DFT results

We ran r2SCAN meta-GGA on a neutral vacancy on the Ce sublattice in cubic Ce4Rh12Si (No. 229) (supercell of 34 atoms) and found that its mean outward shift of the defect site's first shell of neighbours is -0.044 Å and its largest shift of a host atom is 0.139 Å.